According to PBE+D3(BJ), SnReS3Se (space group P3m1, No. 156) (ε_[0001] = -1.2%, uniaxial) has an average DOS within approximately ±0.2 eV of the Fermi level of 0.478 states/eV per atom, a strain energy E_s of 0.574 meV per atom and a longitudinal stress in uniaxial tension (+) or compression (−) of -0.548 GPa.

According to PBE+D3(BJ), 3R-TaS2 (space group R3m) has a (ρλ)_ab of 10.93 10⁻¹⁶ Ω m² and a ρ_0λ along c of 339.6 10⁻¹⁶ Ω m².

According to PBE, NaScMn2O6 (space group I-42m, No. 121) (remark: not the ground state) has a maximum local spin moment of 2.626 μB.

According to MACE-MPA-0 (machine-learned potential), RuIr2NbO8 (space group Cmm2, No. 35) (ε_[001] = -1.6%, uniaxial) has a strain energy E_s of 1.536 meV per atom and a longitudinal stress in uniaxial tension (+) or compression (−) of -2.575 GPa.

At the PBEsol level, ordered In0.5Al0.5N (space group P3m1, No. 156) (ε_[1-100] = +1.5%, uniaxial) shows a hole conductivity effective mass (directional harmonic mean) of 0.400 m₀, a strain energy E_s of 1.757 meV per atom and a longitudinal stress in uniaxial tension (+) or compression (−) of 3.098 GPa.

At the LDA level, Ba3HfTi2O9 (space group P4/mmm, No. 123) (under 6 GPa pressure) (remark: doubtful) shows a hole conductivity effective mass (directional harmonic mean) of 1.135 m₀.

At the PBE level, Zn2SnGeO6 (space group R3, No. 146) (remark: doubtful) shows a hole conductivity effective mass (directional harmonic mean) of 2.436 m₀.

At the PBEsol level, ordered Cd0.5Hg0.5S (space group P3m1, No. 156) (ε_[0001] = +2%, uniaxial) shows a strain energy E_s of 1.949 meV per atom and a longitudinal stress in uniaxial tension (+) or compression (−) of 1.360 GPa.

According to PBE, ordered Ba0.75Sr0.25O (space group Pm-3m, No. 221) (ε_[001] = +4.5%, uniaxial) has a hole conductivity effective mass (directional harmonic mean) of 0.955 m₀ and a longitudinal stress in uniaxial tension (+) or compression (−) of 3.391 GPa.

At the SevenNet-0 (machine-learned potential) level, TlInBi2 (space group P4/mmm, No. 123) shows a lowest Γ-point phonon frequency excluding acoustic modes (imaginary reported as negative) of -31.18 cm^-1.

At the PET-MAD-S 1.6 (machine-learned potential) level, ordered Sn0.2Si0.3Ge0.5 (space group I-4m2, No. 119) shows an isotropic shear modulus μ (Hill approximation) of 35.83 GPa, an E_Hill of 90.85 GPa, an elastic stiffness constant C11 of 119.0 GPa, an elastic stiffness constant C12 of 30.88 GPa, an elastic stiffness constant C13 of 46.63 GPa and an elastic stiffness constant C33 of 100.8 GPa.

According to SCAN, MoZrN2 (space group P4/mmm) has an average DOS within approximately ±0.2 eV of the Fermi level of 0.634 states/eV per atom and a mean carrier speed at the Fermi energy of 5.037 10⁵ m/s.

At the HSE06@PBE level, CaZrO3 (space group I4/mcm, No. 140) shows a computed bandgap energy of 5.66 eV.

According to LDA, CuTlAl (space group Fmmm) has an average DOS within approximately ±0.2 eV of the Fermi level of 0.344 states/eV per atom.

At the PET-OMAD-S (machine-learned potential) level, ordered Ge0.25Si0.75 (space group P-4m2, No. 115) shows an isotropic shear modulus μ (Hill approximation) of 48.02 GPa, an E_Hill of 120.6 GPa, an elastic stiffness constant C11 of 154.2 GPa, an elastic stiffness constant C12 of 33.87 GPa, an elastic stiffness constant C13 of 59.05 GPa and an elastic stiffness constant C33 of 128.2 GPa.

At the PBE+U level, PrPd2Sb2 (space group I4/mmm, No. 139) shows an average DOS within approximately ±0.2 eV of the Fermi level of 1.185 states/eV per atom, a spin polarization ratio near the Fermi energy of 71.53 % and a maximum local spin moment of 2.167 μB.